r²SCAN+rVV10 run on 2H-tungsten diselenide (space group P6_3/mmc), point defect Br_Se (remark: this charge state isn't settled) finished: Br–W nearest-neighbour bond length for charge 0 = 2.62 angstrom, off-center displacement of Br (charge state 0) = 0.12 angstrom